Calculated properties

Formula  Symmetry  System  Functional  Remark  Result
tetragonal CoTi2Ge2  P4/mbm  -  GGA-PBEsol  -  DOS near E_F (about ±0.2 eV) 0.572 states/eV per atom; shear modulus (VRH average) 100.7 GPa; aggregate Young's modulus Y (VRH) 250.8 GPa; c11 279.4 GPa; c12 125.5 GPa; c13 105.2 GPa
tetragonal RuB  I4_1md  -  r²SCAN  -  DOS near E_F (about ±0.2 eV) 0.611 states/eV per atom; ⟨v_F⟩ 3.264 10⁵ m/s
tetragonal Nb5W4  I4/mmm  -  GGA-PBEsol  -  DOS near E_F (about ±0.2 eV) 0.745 states/eV per atom; shear modulus (VRH average) 77.76 GPa; aggregate Young's modulus Y (VRH) 210.2 GPa; c11 372.3 GPa; c12 168.2 GPa; c13 164.9 GPa
orthorhombic VB  Pnma  (001) surface, 8.5 Å film  GGA-PBEsol  -  DOS near E_F (about ±0.2 eV) 0.633 states/eV per atom
tetragonal RhNiCu4  P4/mmm  (110) surface, 5.4 Å film  GGA-PBEsol  doubtful  DOS near E_F (about ±0.2 eV) 1.104 states/eV per atom
tetragonal Sc8Ta  I4/mmm  -  r²SCAN+SOC  -  DOS near E_F (about ±0.2 eV) 1.384 states/eV per atom
Sc2SiS  -  film with its surfaces parallel to the (11-20) planes, about 7 Å thick ({110} on the underlying cubic axes), with Ga for the outermost Sc  HSE  -  DOS near E_F (about ±0.2 eV) 0.223 states/eV per atom
Mg2NiGa3  -  film with its surfaces parallel to the (010) planes, about 8 Å thick (on the ordered crystal's own axes)  HSE  doubtful  DOS near E_F (about ±0.2 eV) 0.308 states/eV per atom
tetragonal ordered Ba0.8Sr0.2Zn  P4/mmm  (110) surface, 5.6 Å film  HSE12s  -  DOS near E_F (about ±0.2 eV) 0.916 states/eV per atom
hexagonal Ni6Zn2Ge  P-62m  -  r²SCAN  -  DOS near E_F (about ±0.2 eV) 0.712 states/eV per atom
tetragonal Ti2Nb3N5  I4/mmm  (110) surface, 4.3 Å film  BEEF-vdW  -  DOS near E_F (about ±0.2 eV) 0.644 states/eV per atom
tetragonal Nb4Mo  I4/m  (110) surface, 5.1 Å film  r²SCAN  -  DOS near E_F (about ±0.2 eV) 1.198 states/eV per atom
orthorhombic ZrIrCu  Cmcm  (100) surface, 8.4 Å film  vdW-DF3-opt1  -  DOS near E_F (about ±0.2 eV) 0.663 states/eV per atom
Ti2FePt  P4/mmm  (110) surface, 4.0 Å film  mBEEF  -  DOS near E_F (about ±0.2 eV) 0.782 states/eV per atom
tetragonal V5Al4  I4/mmm  (110) surface, 18.4 Å film  LDA  -  DOS near E_F (about ±0.2 eV) 0.685 states/eV per atom
YB6  Pm-3m  (110) surface, 5.8 Å film  HISS  -  DOS near E_F (about ±0.2 eV) 0.299 states/eV per atom
Sc3IrGa2Al3  -  film with its surfaces parallel to the (10-10) planes, about 12 Å thick (on the ordered crystal's own axes)  LDA  -  DOS near E_F (about ±0.2 eV) 0.685 states/eV per atom
rhombohedral BaCa6  R-3  (11-20) surface, 8.2 Å film  optB86b-vdW  -  DOS near E_F (about ±0.2 eV) 1.533 states/eV per atom
TaMo2Si6  C2/m  (001) surface, 9.0 Å film  LDA  -  DOS near E_F (about ±0.2 eV) 0.541 states/eV per atom
tetragonal Y2RuF2  I4/mmm  (101) surface, 13.5 Å film  vdW-DF2  doubtful  DOS near E_F (about ±0.2 eV) 0.392 states/eV per atom
orthorhombic Ir6NiGa5  Immm  (001) surface, 12.7 Å film  HSE  -  DOS near E_F (about ±0.2 eV) 0.233 states/eV per atom; spin polarization near E_F 11.85 %; highest spin moment of any atom 1.285 μ_B
2H-NbTe2  P63/mmc  sheet, 1 layer  r²SCAN+D3(BJ)  -  DOS near E_F (about ±0.2 eV) 0.976 states/eV per atom
hexagonal Ir  P6_3/mmc  -  r²SCAN  -  DOS near E_F (about ±0.2 eV) 0.968 states/eV per atom; ⟨v_F⟩ 5.908 10⁵ m/s
Sc4Ir3Ag  R-3m  -  HSE  -  DOS near E_F (about ±0.2 eV) 0.450 states/eV per atom